With harmonic transition-state theory on rev-vdW-DF2, we obtain for ligand dissociation over Si-terminated NiSi2(111) (*Ni(CH3NC(CH2)NCH3) → *Ni + *CH3NC(CH2)NCH3) (remark: this method missed its lab check on barriers) a log10 of the rate constant of the forward reaction in s⁻¹ at 200 °C of 3.5, a log10 of the rate constant of the forward reaction in s⁻¹ at 300 °C of 5.1, a log10 of the rate constant of the forward reaction in s⁻¹ at 400 °C of 6.2 and a log10 k_b (s⁻¹ per site, unit coverages) at 300 °C of 2.4. Calculations on a gain peak (mostly the symmetric C-H stretch of CH3 bonded to Si) in the infrared difference spectrum (after less before, reacting groups only, field normal to the surface, 20 cm-1 line width) of the step O-H* + SiMe3(NMe2) → O-SiMe3* + HNMe2 on dehydrated a-SiO2 with 1.4 free OH groups per nm² and strained, exposed Si atoms (1.5 nm² cell) with r²SCAN+rVV10 (remark: not checked against measurements; one small patch, and a learned potential made the glass; the product may have lower forms) yield an increase in infrared intensity per cell (equivalent single line of the same height) of 5.8 km/mol. With RPBE//rev-vdW-DF2, we obtain for SiBr4(ads) → SiBr3(ads) + Br(ads) on Si-terminated NbSi2(10-12) (remark: not checked against measurements) a reaction energy at infinite separation of the adsorbed species of -0.97 eV. With transition-state theory on r²SCAN+rVV10, we obtain for the reaction Mo(PhEt)2 → C16H19Mo* + H* (by C-H scission; Mo(PhEt)2 = bis(ethylbenzene)molybdenum) at a full inhibitor layer of aniline (bound by aniline → C6H6N* + ½ H2; 2.0 per nm²), less one molecule per cell, on clean W(110) (1.48 nm² cell, gas at 10 Pa) (remark: not checked against measurements; a structure isn't fully relaxed; with estimated vibrations) a lg of the reactive collision probability at the surface at 250 °C of 0.0.